DFT results

crystal & case & theory & remark & Si–C distance for the scissile bond (attacked to departing atom) [angstrom] & distance from the molecule-derived Cl to the attacked Si site [angstrom] & distance between the Cl of the molecule and the transferred H [angstrom] & C(leaving)–H(transferred) distance [angstrom] \\
\hline
a-SiC:H with 42 at.% H (modeled as Si40C44H60) & reaction Si-C + HCl → Si-Cl + H-C of one molecule with one Si-C bond, typical Si–C bond of 1.88 Å, with 4 C around the attacked Si and 2 H plus 2 Si on the leaving C, at angles of 107°, 108° and 111° to the bond, after reaction & r²SCAN+rVV10 & the glass is a bond-switching model & 3.39 & 2.09 & 2.63 & 1.08 \\